Simulation summary

Calculations on ScIn3S6 (scandium indium sulfide) in P21/m with r2SCAN+rVV10 yield a calculated largest gap near EF of 1.601 eV and a calculated highest occupied to lowest unoccupied eigenvalue gap of 1.601 eV.
With r2SCAN meta-GGA, we obtain for substitutional Sb on the Mg site (Sb(Mg)) in akimotoite (MgSiO3) (1 in 14) (remark: doubtful: the cell isn't fully relaxed) a total spin moment per cell of 1 μB and a maximum atom-resolved spin moment of 0.215 μB.
With r2SCAN+rVV10, we obtain for the (101) facet of Ta4VMn5 intermetallic in P4/mmm (8.8 Å film) a surface energy of 4.09 J m⁻².
With r2SCAN+SOC, we obtain for the Ag2AsSe3(010) surface in Imm2 (12.0 Å film) a calculated VBM–CBM gap of 0.00 eV.